{"formula": "Gd2MoO3(SeO3)3", "sg": "P-1", "xc": "DFT (r2SCAN)", "mean Bader effective charge QB of Gd [e]": 2.28, "mean Bader effective charge QB of Mo [e]": 2.79, "mean Bader effective charge QB of Se [e]": 2.10, "mean Bader effective charge QB of O [e]": -1.14}
{"formula": "BaLaCu2Ge2", "sg": "P-3m1", "xc": "DFT (r2SCAN)", "mean Bader effective charge QB of Ba [e]": 1.25, "mean Bader effective charge QB of La [e]": 1.58, "mean Bader effective charge QB of Cu [e]": -0.38, "mean Bader effective charge QB of Ge [e]": -1.04}
{"formula": "Ag2CuO2", "sg": "Immm", "xc": "r2SCAN+U", "mean Bader effective charge QB of Ag [e]": 0.55, "mean Bader effective charge QB of Cu [e]": 1.03, "mean Bader effective charge QB of O [e]": -1.07}
{"formula": "CuScOSe", "sg": "P4/nmm", "xc": "DFT (r2SCAN)", "mean Bader effective charge QB of Cu [e]": 0.35, "mean Bader effective charge QB of Sc [e]": 2.02, "mean Bader effective charge QB of O [e]": -1.34, "mean Bader effective charge QB of Se [e]": -1.03}
{"formula": "NbVSn", "sg": "I4mm", "xc": "DFT (r2SCAN)", "mean Bader effective charge QB of Nb [e]": 0.20, "mean Bader effective charge QB of V [e]": 0.42, "mean Bader effective charge QB of Sn [e]": -0.62}
{"formula": "Pd5Pt2Cu4", "sg": "C2/m", "xc": "DFT (r2SCAN)", "mean Bader effective charge QB of Pd [e]": -0.10, "mean Bader effective charge QB of Pt [e]": -0.37, "mean Bader effective charge QB of Cu [e]": 0.30}
{"formula": "Ag3VTe4", "sg": "Pmn21", "xc": "r2SCAN+rVV10", "mean Bader effective charge QB of Ag [e]": 0.17, "mean Bader effective charge QB of V [e]": 1.18, "mean Bader effective charge QB of Te [e]": -0.42}
{"formula": "La6PSe3S2", "sg": "C2/m", "xc": "r2SCAN+rVV10", "mean Bader effective charge QB of La [e]": 1.58, "mean Bader effective charge QB of P [e]": -1.90, "mean Bader effective charge QB of Se [e]": -1.46, "mean Bader effective charge QB of S [e]": -1.60}
{"formula": "Mg3Pd3Ga8", "sg": "Immm", "xc": "DFT (r2SCAN)", "mean Bader effective charge QB of Mg [e]": 1.60, "mean Bader effective charge QB of Pd [e]": -1.09, "mean Bader effective charge QB of Ga [e]": -0.19}
{"formula": "Ru2ZnB", "sg": "Cmcm", "xc": "DFT (r2SCAN)", "mean Bader effective charge QB of Ru [e]": -0.12, "mean Bader effective charge QB of Zn [e]": 0.30, "mean Bader effective charge QB of B [e]": -0.06}
{"formula": "CrGe2F6", "sg": "C2/c", "xc": "r2SCAN+U+rVV10", "mean Bader effective charge QB of Cr [e]": 1.58, "mean Bader effective charge QB of Ge [e]": 1.51, "mean Bader effective charge QB of F [e]": -0.77}
{"formula": "K3Ni2F7", "sg": "I4/mmm", "xc": "r2SCAN+U", "mean Bader effective charge QB of K [e]": 0.89, "mean Bader effective charge QB of Ni [e]": 1.48, "mean Bader effective charge QB of F [e]": -0.81}